Compound & System & Theory & Remark & Oxygen-17 quadrupolar coupling C_Q [MHz] \\
\hline
low-density a-InGaZnO4 (ρ = 4.75 g/cm³) & O atom (bonded to 1 In and 2 Zn at 1.92 to 2.04 Å), defect-free, quenched sample 1 & r²SCAN with semicore states & such values missed their lab check; a learned potential made the glass & -3.74 \\